## ZnRb2Ge in Cmcm, neutral point defect Rb_i, supercell size: 32 atoms
PBE0 results
computed largest gap near EF: 0.619 eV
maximum spin magnetic moment on a single atom: 0.026 μB

## Pt2Al3 in P-3m1, neutral Pt-on-Al antisite (11-fold site), 45-atom cell, Pt-rich
GGA-PBEsol results
defect formation enthalpy ΔHf: -0.06 eV

## Al4Zr2C5 in R-3m
DFT-LDA results
density of electronic states g(E) within roughly 0.4 eV on either side of the Fermi level: 0.168 states/eV per atom

## AlIn5P4Sb2 in Pmm2, neutral point defect Sb_In (next to 2 P and 2 Sb), supercell size: 24 atoms
SOGGA results
remark: doubtful
total spin magnetic moment of the cell: 0.102 μB
maximum spin magnetic moment on a single atom: 0.016 μB

## Rh2CoFeTi8 in I4/mmm
SOGGA11 results
computed band gap: 0.00 eV

## AgBa2(101) surface in I4/mmm, 11.7 Å thick layer
r²SCAN+rVV10 results
computed band gap: 0.00 eV

## NiPt5, (010)-oriented film, ≈12-Å-thick layer
GGA-PBEsol results
workfunction: 5.72 eV

## SbNbSe4 in C2/m, 2D form, 2-layer slab
DFT-LDA results
remark: doubtful: the cells may differ in a second way, such as a distortion that only some of them made, so their differences needn't come from the stated change
density of electronic states g(E) within roughly 0.2 eV on either side of the Fermi level: 0.182 states/eV per atom

## CaMg2P2O8 in P-3, (10-11) surface, 7.7 Å film
HSE06 hybrid DFT results
surface energy: 0.48 J m-2

## Pd4Pt4WMo2Cr in Pmm2
GGA-PBEsol results
average distance between Cr and its 12 nearest neighbours: 2.720 Å

## IrTi3O(110) surface in Cmcm, 8.6 Å thick layer
r2SCAN meta-GGA results
⟨dNN⟩: 2.146 Å
film thickness t from the outermost nuclear positions: 7.635 Å
shortest nearest-neighbor distance: 2.002 Å

## TaRbSBr4 in C2, neutral point defect Br_S, supercell size: 28 atoms, reference: pure elements
DFT-LDA results
remark: doubtful: it includes the strain energy of another functional's geometry
defect formation enthalpy ΔHf: -0.09 eV

## InCu2 in Fd-3m, point defect Mg_In, 1 out of 8
r2SCAN meta-GGA results
cell length a: 7.040 Å
average of the 16 shortest interatomic distances from the doping site: 2.928 Å
volumetric strain based on volume per atom: -0.703 %

## Fe2CoNi3 in P-3m1, (11-20) surface, 3.7 Å film
PBEsol+DMFT results
largest long-lived d-shell local moment in the paramagnetic state: 2.700 μB
instantaneous d-shell moment (maximum over sites): 2.866 μB

## Pt2Hf2Sc in P4/mbm
HSE06 hybrid DFT results
density of electronic states g(E) within roughly 0.4 eV on either side of the Fermi level: 0.684 states/eV per atom

## Bi2Si2O7 in C2/m
GGA-PBEsol results
formation energy from the elements: -2.18 eV/atom